DFT (r2SCAN) predicts that a Mo2C contact on Si(100) has an interface energy of 1.06 J/m².
r2SCAN+rVV10 gives delafossite PtCoO2(0001) on a monoclinic Y2Si2O7(010) substrate a shortest distance across of 2.08 Å and an interface dipole of 2.60 eV.